Simulation summary

Rhᵢ in beta-silicon nitride (charge -2, spin 1/2, about C3h symmetry, nucleus: N with 3 Si at 1.73 to 1.74 Å, 6.0 Å from the atom with the most spin, mean of 6 alike) was studied in HSE06 (remark: this charge is never the stable one), where its ¹⁴N Fermi contact hyperfine constant equals 1.50 MHz, its ¹⁴N dipolar HFCC A_dip (A∥ = A_iso + 2A_dip) equals 0.08 MHz, its C_Q(¹⁴N) equals -2.41 MHz, its electric field gradient asymmetry parameter equals 0.07, its spin-up minus spin-down electron count in the atom's Voronoi cell equals 0.003 electrons and its net p-electron spin within the atom's projector augmented-wave sphere equals 0.001 electrons.
Within r2SCAN+rVV10 + harmonic transition-state theory on rescaled r2SCAN geometries and vibrations, Clᵢ diffusion in trinickel silicide (Ni₃Si) (Pm3̄m, No. 221) (Cl₂ atmosphere at 1 bar, treated as a dilute solid solution with no compound precipitation) (remark: not checked against measurements; the small cell strains the interstitial, raising its energy; the small cell strains the saddle, raising its energy; reaching this path from the most stable site may cost more) is found to have a log10 P (permeability in atoms/m/s, T = 100 °C) of -72.8, a log10 P (permeability in atoms/m/s, T = 400 °C) of -32.5 and a log10 P (permeability in atoms/m/s, T = 800 °C) of -13.7.